Calculated properties

TlH2PO4 (P-1) by DFT-r2SCAN => E_hull 0.0 meV/atom, cohesive energy per atom 4.36 eV atom⁻¹, density 4.77 g/cm3, DFT+SOC formation energy -1.643 eV atom⁻¹ [observed: TlH2PO4 (phase not stated): density 4.726 g/cm³ (monoclinic)]